Simulation summary

## a single P adatom on bare monoclinic HfO2(-111)
PBEsol results
remark: not checked against measurements
adatom adsorption energy, E_ads = E(slab+atom) − E(slab) − E(atom): -2.182 eV